Simulation summary

Ag3AuTe2 in Ibam; r2SCAN+rVV10; 5p orbital population per Te atom (occupied states): 4.7; normalized first moment of the occupied Te 5p projected density of states about E_F: -2.86 eV
AlGa2Cu8 in C2/m, no. 12; DFT (r2SCAN); CIELAB lightness L*: 82; colour parameter a*: 5; b* value: 4; CIE 1976 a,b chroma: 7
6H-MgRbCl3; r2SCAN+rVV10 shifted to the HSE06 gap; direct optical absorption onset E_onset at 1 μm⁻¹: 6.71 eV; calculated absorption onset energy minus bandgap: 0.39 eV; direct optical absorption onset E_onset at 10 μm⁻¹: 7.65 eV; α_direct at λ = 589 nm: 0.00 per μm; maximum theoretical PV efficiency for a 0.5-micrometer-thick absorber (direct absorption only): 0.0 %
Ga3CoMg2 in P63/mmc, no. 194; DFT (r2SCAN); heat of formation: -0.16 eV/atom